Formula & Case & Functional & Shortest Sb–Cu interatomic distance involving the solute [Å] & Atoms-in-molecules (AIM) charge of the Sb solute atom [e] & Voronoi volume of the Sb solute [Å3] \\
\hline
Sb at the Σ5 (001) twist grain boundary in fcc Cu & most stable site, one solute atom per 0.64 nm² & r²SCAN & 2.69 & 0.07 & 14.3 \\